rev-vdW-DF2 predicts that a subsurface F interstitial in Ti5Si3(0001) (Si/Ti termination) (weakest-bound F at 10.4 atoms/nm² (5/cell), most stable subsurface site at depth ≤ 2.15 Å, others still adsorbed) has a maximum displacement of a substrate atom due to all F atoms in the supercell of 0.61 Å and a host-lattice strain energy per cell due to all F atoms of 2.42 eV.